Computed values

[PBE] C5 Pb1 Si4 in R3m, No. 160, -1.2% biaxial strain parallel to (0001) (remark: without LO-TO splitting): maximum zone-center phonon frequency (no LO-TO splitting) = 917 cm^-1
[LDA] wurtzite BeSe in P63mc, No. 186 (remark: doubtful: it includes the strain energy of another functional's geometry): formation enthalpy = -0.82 eV per atom
[PBE] Ag in Fm-3m, No. 225: near-Fermi-level density of states (DOS, window half-width ≈ 0.2 eV) = 0.275 states/eV per atom, average Fermi velocity = 13.87 10⁵ m/s, Drude plasma energy ħω_p averaged over directions = 8.957 eV, direction-averaged resistivity scaling figure of merit (ρ0λ) = 8.705 10⁻¹⁶ Ω m² [measured: plasma energy = 9.1 eV (300 K, infrared Drude fit)]
[r2SCAN] La1 Lu1 O6 Ti2 in I-42m, No. 121, constrained to the LaLuAl2O6 lattice: average nearest-neighbour interatomic distance = 1.990 Å, mean Ti-site bond distance (CN = 6) = 1.914 Å